Calculated properties

Calculations on RuPt₂AgCu₄ [R-3m, No. 166] with PBEsol+DMFT yield a maximum dynamically screened moment of a d shell in the paramagnetic state of 0.845 Bohr magnetons, a largest instantaneous d-shell magnetic moment of 1.697 Bohr magnetons and a quasiparticle mass renormalisation of 1.450.

Calculations on LiNbRuPb [F-43m, No. 216] with PBEsol+DMFT yield a maximum dynamically screened moment of a d shell in the paramagnetic state of 0.046 Bohr magnetons and a largest instantaneous d-shell magnetic moment of 1.728 Bohr magnetons.

With PBEsol+DMFT, we obtain for RuFeP₂ [P2₁/m, No. 11] (-0.5% (001) biaxial strain) a maximum dynamically screened moment of a d shell in the paramagnetic state of 0.288 Bohr magnetons, a largest instantaneous d-shell magnetic moment of 1.638 Bohr magnetons and a quasiparticle mass renormalisation of 1.407.

Calculations on Zr₂Ta₃NbN₂ [P4mm, No. 99] (-0.8% (001) biaxial strain) with PBEsol+DMFT yield a maximum dynamically screened moment of a d shell in the paramagnetic state of 0.086 Bohr magnetons, a largest instantaneous d-shell magnetic moment of 1.717 Bohr magnetons and a quasiparticle mass renormalisation of 1.015.

Calculations on LaRuCoSi2 [I-4m2] with PBEsol+DMFT yield a maximum dynamically screened moment of a d shell in the paramagnetic state of 0.092 Bohr magnetons, a largest instantaneous d-shell magnetic moment of 1.424 Bohr magnetons and a quasiparticle mass renormalisation of 1.135.

Calculations on TiPt5P [P4/mmm] (+1% biaxial strain in the (001) plane) with PBEsol+DMFT yield a maximum dynamically screened moment of a d shell in the paramagnetic state of 0.208 Bohr magnetons, a largest instantaneous d-shell magnetic moment of 1.559 Bohr magnetons and a quasiparticle mass renormalisation of 1.093.

With PBEsol+DMFT, we obtain for RuCo2GeSi2 [Amm2] (+1% uniaxial strain along [001]) a maximum dynamically screened moment of a d shell in the paramagnetic state of 0.320 Bohr magnetons, a largest instantaneous d-shell magnetic moment of 1.398 Bohr magnetons and a quasiparticle mass renormalisation of 1.448.

Calculations on VFePdNi [P2/m, No. 10] (lattice parameters set to MnFePdNi values) with PBEsol+DMFT yield a maximum dynamically screened moment of a d shell in the paramagnetic state of 2.139 Bohr magnetons and a largest instantaneous d-shell magnetic moment of 2.529 Bohr magnetons.

Calculations on CdCr₂VO₆ [R3, No. 146] with PBEsol+DMFT yield a maximum dynamically screened moment of a d shell in the paramagnetic state of 2.913 Bohr magnetons and a largest instantaneous d-shell magnetic moment of 3.059 Bohr magnetons.

Calculations on Ti₄Ir₂Co [R-3m, No. 166] with PBEsol+DMFT yield a maximum dynamically screened moment of a d shell in the paramagnetic state of 0.498 Bohr magnetons, a largest instantaneous d-shell magnetic moment of 1.610 Bohr magnetons and a quasiparticle mass renormalisation of 1.419.

With PBEsol+DMFT, we obtain for Nb₂GaAl₃ [R-3m, No. 166] a maximum dynamically screened moment of a d shell in the paramagnetic state of 0.152 Bohr magnetons, a largest instantaneous d-shell magnetic moment of 1.754 Bohr magnetons and a quasiparticle mass renormalisation of 1.098.

Calculations on CsCl-type TiAu (2.5 GPa) with PBEsol+DMFT yield a maximum dynamically screened moment of a d shell in the paramagnetic state of 0.593 Bohr magnetons, a largest instantaneous d-shell magnetic moment of 1.745 Bohr magnetons and a quasiparticle mass renormalisation of 1.510.

With PBEsol+DMFT, we obtain for SrCu₂S₄ [I4₁/a, No. 88] a maximum dynamically screened moment of a d shell in the paramagnetic state of 0.006 Bohr magnetons, a largest instantaneous d-shell magnetic moment of 0.421 Bohr magnetons and a quasiparticle mass renormalisation of 1.002.

Calculations on TaMo2Te6 [P-6m2] with PBEsol+DMFT yield a maximum dynamically screened moment of a d shell in the paramagnetic state of 0.019 Bohr magnetons, a largest instantaneous d-shell magnetic moment of 1.794 Bohr magnetons and a quasiparticle mass renormalisation of 1.003.

Calculations on VSn₂O₆ [P4₂/mnm, No. 136] (lattice parameters set to MoSn₂O₆ values) with PBEsol+DMFT yield a maximum dynamically screened moment of a d shell in the paramagnetic state of 1.010 Bohr magnetons and a largest instantaneous d-shell magnetic moment of 1.534 Bohr magnetons.

Calculations on WTiSSe₂Te [P3m1, No. 156] with PBEsol+DMFT yield a maximum dynamically screened moment of a d shell in the paramagnetic state of 0.119 Bohr magnetons, a largest instantaneous d-shell magnetic moment of 1.484 Bohr magnetons and a quasiparticle mass renormalisation of 1.075.